{"formula": "Pt2Si", "sg": "I4/mmm", "case": "Re substituting for Si, 1 in 8", "xc": "DFT-HSE06", "remark": "doubtful: it includes the strain energy of another functional's geometry", "ΔE_sub [eV]": 4.6}
{"formula": "Sb4S2SeTe3", "sg": "#1", "case": "Cl substitutional on Se (ClSe), 1 in 4", "xc": "r²SCAN+D3(BJ)", "remark": "doubtful", "ΔE_sub [eV]": -0.5}
{"formula": "beta-zinc diphosphide", "case": "Pb substitutional on Zn (PbZn) (site 1 of 2), 1 in 16", "xc": "DFT-PBEsol", "ΔE_sub [eV]": 2.7}
{"formula": "β1-Cu3Al", "sg": "Fm-3m", "case": "Zr substituting for Al, 1 in 8", "xc": "DFT-PBEsol", "ΔE_sub [eV]": 1.2}
{"formula": "Hf3W2Ti3Si8", "sg": "Pm", "case": "Ni substituting for Si (site 8 of 8), 1 in 16", "xc": "DFT-PBEsol", "remark": "doubtful: the cell may not be fully relaxed", "ΔE_sub [eV]": 0.2}
{"formula": "fluorite-type PtSn2", "sg": "Fm-3m", "case": "Sb substituting for Pt, 1 in 8", "xc": "SCAN", "remark": "doubtful: it includes the strain energy of another functional's geometry", "ΔE_sub [eV]": 3.6}
{"formula": "YCuBC", "sg": "#129", "case": "Mn substitutional on Cu (MnCu), 1 in 8", "xc": "r²SCAN+rVV10", "remark": "doubtful: it includes the strain energy of another functional's geometry", "ΔE_sub [eV]": 0.3}
{"formula": "RbGeFBr2", "sg": "#11", "case": "Bi substitutional on Ge (BiGe), 1 in 6", "xc": "DFT-r2SCAN", "ΔE_sub [eV]": 1.2}
{"formula": "YCoSi", "sg": "P4/nmm", "case": "Hf substituting for Y, 1 in 8", "xc": "MACE-MPA-0 (machine-learned potential)", "ΔE_sub [eV]": 0.2}
{"formula": "HfZrSe2Te2", "sg": "#156", "case": "In substitutional on Zr (InZr) (site 1 of 2), 1 in 6", "xc": "optB88-vdW", "remark": "doubtful: it includes the strain energy of another functional's geometry", "ΔE_sub [eV]": 3.0}
{"formula": "Zr2TaSiC4", "sg": "#156", "case": "Ga substitutional on Si (GaSi), 1 in 4", "xc": "PET-OMAD-S (machine-learned potential)", "ΔE_sub [eV]": 0.5}
{"formula": "ScV3Ru4", "sg": "#123", "case": "Ti substitutional on vanadium (Ti(V)) (site 2 of 3), 1 in 12", "xc": "DFT-PBEsol", "ΔE_sub [eV]": -1.1}
{"formula": "CsCl-type RhIn", "case": "Mn substitutional on Rh (MnRh), 1 in 16", "xc": "DFT (LDA)", "ΔE_sub [eV]": 1.7}
{"formula": "LaY2AlC", "sg": "P2/m", "case": "Zr substituting for La, 1 in 6", "xc": "DFT-r2SCAN", "ΔE_sub [eV]": -0.6}
{"formula": "Ag2GeSTe2", "sg": "Cm", "case": "Hg substituting for Ag, 1 in 12", "xc": "MACE-MPA-0 (machine-learned potential)", "ΔE_sub [eV]": -0.1}
{"formula": "TaRuPd2", "sg": "#123", "case": "Ni substitutional on Ru (NiRu), 1 in 8", "xc": "DFT-PBEsol", "ΔE_sub [eV]": -0.4}
{"formula": "La2PdCu3Al4", "sg": "#21", "case": "Li substitutional on Cu (LiCu) (4-fold site), 1 in 9", "xc": "DFT-r2SCAN", "remark": "doubtful: it includes the strain energy of another functional's geometry", "ΔE_sub [eV]": 0.4}
{"formula": "wurtz-stannite Cu2HgSiS4", "case": "Mo substitutional on Si (MoSi), 1 in 4", "xc": "DFT-r2SCAN", "ΔE_sub [eV]": 1.2}
{"formula": "Au5Ag", "sg": "#65", "case": "Mg substitutional on Ag (MgAg), 1 in 6", "xc": "DFT-r2SCAN", "remark": "doubtful", "ΔE_sub [eV]": -1.4}
{"formula": "NbCuIn2", "sg": "#123", "case": "Mo substitutional on Nb (MoNb), 1 in 8", "xc": "r²SCAN+SOC", "ΔE_sub [eV]": 1.1}
{"formula": "disilicon carbide", "sg": "#119", "case": "Ga substitutional on Si (GaSi) (next to 4 C), 1 in 20", "xc": "DFT-HSE06", "ΔE_sub [eV]": 0.2}
{"formula": "L12 NbIr3", "case": "Pb substitutional on Ir (PbIr), 1 in 24", "xc": "r²SCAN+SOC", "ΔE_sub [eV]": 3.2}
{"formula": "Mg2Ga", "sg": "#194", "case": "In substitutional on Mg (InMg), 1 in 36", "xc": "DFT-HSE06", "remark": "doubtful: it includes the strain energy of another functional's geometry", "ΔE_sub [eV]": -0.1}
{"formula": "Ca2CuO3", "sg": "Immm", "case": "In substituting for Cu, 1 in 5", "xc": "MACE-MPA-0 (machine-learned potential)", "ΔE_sub [eV]": 0.3}